crystal & space group & theory & calculated minimum direct band gap [eV] \\
\hline
CrP2O7 & P21/c & HSE06 & 2.15 \\